Crystal, Space group, Method, Result
Ti₄Mn, I4/m, DFT (r2SCAN), interband ε2 (0.5 eV) 68; interband ε2 (0.75 eV) 45; interband ε2 (1 eV) 37; interband ε2 (1.25 eV) 23; interband ε2 (1.5 eV) 26; interband ε2 (2 eV) 26
Sc₃FeCo₂, P4/mmm, DFT (r2SCAN), interband ε2 (0.5 eV) 16; interband ε2 (0.75 eV) 15; interband ε2 (1 eV) 22; interband ε2 (1.25 eV) 18; interband ε2 (1.5 eV) 14; interband ε2 (2 eV) 14
Ta4FeNi, I422, DFT (r2SCAN), interband ε2 (3 eV) 20; interband ε2 (5 eV) 12
Hf4AuPN2, P-6m2, DFT (r2SCAN), interband ε2 (3 eV) 11; interband ε2 (5 eV) 5.5
HgGeSe, C2/m, r2SCAN+rVV10, interband ε2 (0.5 eV) 0.44; interband ε2 (0.75 eV) 11; interband ε2 (1 eV) 12; interband ε2 (1.25 eV) 14; interband ε2 (1.5 eV) 13; interband ε2 (2 eV) 9.7
Ba₄Hg₃In, I4/mmm, DFT (r2SCAN), interband ε2 (3 eV) 3.1; interband ε2 (5 eV) 4.0
LaNi9Ge2, I41/amd, DFT (r2SCAN), interband ε2 (3 eV) 9.4; interband ε2 (5 eV) 7.0
SrAu3In4, P4/mmm, DFT (r2SCAN), interband ε2 (3 eV) 10; interband ε2 (5 eV) 3.3
TbRhSb, Pnma, DFT (r2SCAN), interband ε2 (3 eV) 12; interband ε2 (5 eV) 9.1
Fe₂RhAl₃, P4/mmm, DFT (r2SCAN), interband ε2 (0.5 eV) 83; interband ε2 (0.75 eV) 41; interband ε2 (1 eV) 35; interband ε2 (1.25 eV) 27; interband ε2 (1.5 eV) 20; interband ε2 (2 eV) 17
Rh₂Sn, Pnma, DFT (r2SCAN), interband ε2 (0.5 eV) 76; interband ε2 (0.75 eV) 47; interband ε2 (1 eV) 41; interband ε2 (1.25 eV) 45; interband ε2 (1.5 eV) 37; interband ε2 (2 eV) 20
ScTi3Ru4, Pmmm, DFT (r2SCAN), interband ε2 (3 eV) 26; interband ε2 (5 eV) 14
La4Co2Ni, I-42d, DFT (r2SCAN), interband ε2 (3 eV) 15; interband ε2 (5 eV) 5.3
YZr₂Al₆, P6/mmm, DFT (r2SCAN), interband ε2 (3 eV) 21; interband ε2 (5 eV) 11
LaY2Sn, P4/mmm, DFT (r2SCAN), interband ε2 (3 eV) 9.4; interband ε2 (5 eV) 8.6
CaNi₂P₄, I4/mmm, DFT (r2SCAN), interband ε2 (3 eV) 9.7; interband ε2 (5 eV) 7.4
Ni₃ZnB₂, C2/m, DFT (r2SCAN), interband ε2 (3 eV) 14; interband ε2 (5 eV) 9.1
YZn₃Ga, I4mm, DFT (r2SCAN), interband ε2 (3 eV) 14; interband ε2 (5 eV) 8.3
Sr₂Pd₆ZnAs, C2/m, DFT (r2SCAN), interband ε2 (0.5 eV) 32; interband ε2 (0.75 eV) 31; interband ε2 (1 eV) 29; interband ε2 (1.25 eV) 22; interband ε2 (1.5 eV) 19; interband ε2 (2 eV) 19
AgAu2SnTe4, I-42m, r2SCAN+rVV10, interband ε2 (0.5 eV) 2.8; interband ε2 (0.75 eV) 6.9; interband ε2 (1 eV) 14; interband ε2 (1.25 eV) 9.9; interband ε2 (1.5 eV) 8.3; interband ε2 (2 eV) 5.0
Nb₂MoRh, P4/mmm, DFT (r2SCAN), interband ε2 (3 eV) 21; interband ε2 (5 eV) 16
PdPt₆Al, P4/mmm, DFT (r2SCAN), interband ε2 (3 eV) 12; interband ε2 (5 eV) 4.9
HfTi₂As₂, P4/mbm, DFT (r2SCAN), interband ε2 (3 eV) 14; interband ε2 (5 eV) 9.9
HfZr3C2S2, P3m1, DFT (r2SCAN), interband ε2 (3 eV) 8.6; interband ε2 (5 eV) 8.5
Sr₂Pd₆Ge, C2/m, DFT (r2SCAN), interband ε2 (0.5 eV) 58; interband ε2 (0.75 eV) 55; interband ε2 (1 eV) 34; interband ε2 (1.25 eV) 29; interband ε2 (1.5 eV) 21; interband ε2 (2 eV) 15
Nb2PdAl3, P63/mmc, DFT (r2SCAN), interband ε2 (0.5 eV) 56; interband ε2 (0.75 eV) 56; interband ε2 (1 eV) 47; interband ε2 (1.25 eV) 36; interband ε2 (1.5 eV) 25; interband ε2 (2 eV) 23
LaPdAg, Pmma, DFT (r2SCAN), interband ε2 (3 eV) 10; interband ε2 (5 eV) 6.2
LaCu₃Zn₂, P6/mmm, DFT (r2SCAN), interband ε2 (3 eV) 12; interband ε2 (5 eV) 7.8
Sr2Pt4AuAs3, P-4m2, DFT (r2SCAN), interband ε2 (0.5 eV) 31; interband ε2 (0.75 eV) 26; interband ε2 (1 eV) 19; interband ε2 (1.25 eV) 16; interband ε2 (1.5 eV) 15; interband ε2 (2 eV) 17
Sr₂NiCuN, P4/mmm, DFT (r2SCAN), interband ε2 (3 eV) 7.5; interband ε2 (5 eV) 3.1
CaMgNi, Pnma, DFT (r2SCAN), interband ε2 (3 eV) 7.4; interband ε2 (5 eV) 1.9
SrNiRhCu, R3m, DFT (r2SCAN), interband ε2 (0.5 eV) 47; interband ε2 (0.75 eV) 43; interband ε2 (1 eV) 24; interband ε2 (1.25 eV) 20; interband ε2 (1.5 eV) 23; interband ε2 (2 eV) 19